cadmium palladium telluride Cd16PdTe16 (No. 217), (110) surface plane / r²SCAN / surface energy: 0.23 J/m2
P1 Pd1 S1 (No. 60) / DD-RSH-CAM with spin-orbit coupling / computed excess of the least direct gap over the band gap by DD-RSH-CAM: 0.14 eV
Bi12 Hf1 O24 Ru1 Y2 (No. 148) / r²SCAN / volume: 16.9 Å³/atom
Ta2Te2O11 (C2/c), neutral O vacancy / r2SCANh / change of the net moment by a vacancy: 0.00 μB
barium niobium oxide BaNb2O6 (No. 147) / derived from the study of a defect (r2SCAN, against HSE06's band edges), and from the study of self-trapping (r2SCAN, with the carrier's self-interaction removed) / cost of replacing a hole by a proton: -1.71 eV
gallium vanadium oxide GaVO4 (No. 152), (01-12) surface plane, on: cation / r²SCAN / adsorption energy of H2O on a metal or metalloid ion: -1.01 eV / adsorption energy of NH3 on a metal or metalloid ion: -1.67 eV / adsorption energy of H2O on a metal or metalloid ion less that of NH3: 0.66 eV
tsumgallite (GaO(OH)) / G0W0 from r2SCAN / computed band gap by G0W0: 6.44 eV; vs expt.: GaO(OH) (α, Pnma): optical gap 5.27 eV (direct allowed transition, sol-gel dip-coated film on quartz, UV-VIS absorption)
intermetallic TaCoIr2 (No. 123) / r²SCAN / bulk modulus: 279 GPa
lithium yttrium silver telluride LiY2AgTe4 (No. 156) / r2SCAN+rVV10 / shear modulus: 15 GPa / Young's modulus: 40 GPa
intermetallic Ca2NiCu2 (No. 63) / r²SCAN / volume: 20.2 Å³/atom
rhombohedral GeSe (R3m), (02-21) surface / r2SCAN+rVV10 / surface energy: 0.48 J/m2
potassium magnesium molybdenum oxide K2Mg3Mo6O16 (No. 164) / r²SCAN / shear modulus: 56 GPa / Young's modulus: 145 GPa
Zr5PdSn3 (P63/mcm) / r²SCAN / net moment: 0.00 μB/atom
intermetallic LaCo2 (No. 191) / r²SCAN / net moment: 0.00 μB/atom
intermetallic V4Mo3Tc (314) surface (No. 139) / r²SCAN / surface energy: 3.23 J/m2
Ag1 Br8 C4 Hf8 (No. 164) / PBEsol / shear modulus: 26 GPa / Young's modulus: 65 GPa